Calculated properties

Calculations on MoSi$_2$ thermal ALD using Mo(C$_6$H$_6$)$_2$ first, Si$_2$Cl$_6$ second and H$_2$ third, on the Mo/Si-terminated tetragonal MoSi$_2$(110) substrate (doses: 10 Pa for 2 s then 100 Pa for 10 s then 100 Pa for 10 s, with 5 s purges) with a mean-field microkinetic model on r²SCAN+rVV10//rev-vdW-DF2 (worse than guessing on published processes) (remark: this model missed its lab check; the model has no sink for the precursor's carbon, so any that stays limits growth; some by-products' volatility is assumed; no growth of MoSi2; that may be false, as this functional puts deposition too far uphill; the lack of growth may be false, as a ligand can't leave in the model) yield a net Mo growth per cycle at 100 °C of 0.00 atoms/nm² and a net Si growth per cycle at 100 °C of 0.00 atoms/nm².

With a mean-field microkinetic model on optB88-vdW//rev-vdW-DF2 (worse than guessing on published processes), we obtain for thermal ALD of Mo5Si3 on Si-terminated Mo5Si3(110) from MoO2Cl2, then SiHCl3, then H2 (doses: 10 Pa for 2 s then 100 Pa for 10 s then 100 Pa for 10 s, with 5 s purges) (remark: this model missed its lab check; some by-products' volatility is assumed; saturation is unsure, as dense layers rebuild the surface; no growth of Mo5Si3, with solid SiO2 favoured; that may be false, as this functional puts deposition too far uphill) a net Mo growth per cycle at 100 °C of 0.00 atoms/nm², a net Si growth per cycle at 100 °C of 0.00 atoms/nm², a net Mo growth per cycle at 200 °C of 0.00 atoms/nm², a net Si growth per cycle at 200 °C of 0.00 atoms/nm², a net Mo growth per cycle at 300 °C of 0.00 atoms/nm² and a net Si growth per cycle at 300 °C of 0.00 atoms/nm².

With a mean-field microkinetic model on r²SCAN+rVV10//rev-vdW-DF2 (worse than guessing on published processes), we obtain for thermal ALD of Mo on Mo(111) from Mo(PhEt)2, then O2 (doses: 10 Pa for 2 s then 100 Pa for 10 s, with 5 s purges, PhEt: ethylbenzene) (remark: this model missed its lab check; the growth of metal is probably false, as such processes give oxides; the precursor already loosens a ligand as it lands; the model has no sink for the precursor's carbon, so any that stays limits growth; saturation is unsure, as dense layers rebuild the surface; no growth of Mo, with solid MoO2 favoured; that may be false, as this functional puts deposition too far uphill; the precursor alone deposits more if its residues can form a compound) a net Mo growth per cycle at 100 °C of 0.00 atoms/nm².

With a mean-field microkinetic model on r²SCAN+rVV10//rev-vdW-DF2 (worse than guessing on published processes), we obtain for thermal MoF5/(CH3)2NNH2 ALD of Mo2N on β-Mo2N(001) with Mo/N termination (doses: 10 Pa for 2 s then 100 Pa for 10 s, with 5 s purges) (remark: this model missed its lab check; the model lacks some of a nitride's states, so a lack of growth may be false; growth from the precursor alone may be false; no growth of Mo2N; that may be false, as this functional puts deposition too far uphill) a net Mo growth per cycle at 100 °C of 0.00 atoms/nm², a net N growth per cycle at 100 °C of 0.00 atoms/nm², a net Mo growth per cycle at 200 °C of 0.00 atoms/nm², a net N growth per cycle at 200 °C of 0.00 atoms/nm², a net Mo growth per cycle at 400 °C of 0.00 atoms/nm² and a net N growth per cycle at 400 °C of 0.00 atoms/nm².